DFT results

Hf2TiS4Se2 (space group #156), on the lattice of Hf2SnS4Se2 | LDA | computed smallest direct gap 0.254 eV
Al3PAs2 (space group #119), +1% biaxial strain in the (001) plane | HSE06 | computed smallest direct gap 2.555 eV
KRb3Ag4Se4 (space group I4mm), +3.6% shear strain between [001] and [110] | r2SCAN | computed smallest direct gap 0.960 eV
AlInO2 (space group #107), -2% uniaxial strain along [110] | r²SCAN+D4 | computed smallest direct gap 3.236 eV